Calculations on thermal ALD of Ru on Ru(10-11) from Ru(N,N'-dimethylacetamidinate)2(CO)2, followed by B2H6 (doses: 10 Pa for 2 s then 100 Pa for 10 s, with 5 s purges, Me-amd: N,N'-dimethylacetamidinate) with a mean-field microkinetic model on RPBE//rev-vdW-DF2 (worse than guessing on published processes) (remark: this model missed its lab check; the precursor already loosens a ligand as it lands; the model has no sink for the precursor's carbon, so any that stays limits growth; no growth of Ru, with solid BN favoured; that may be false, as this functional puts deposition too far uphill) yield a net Ru growth per cycle (100 °C) of 0.00 atoms/nm².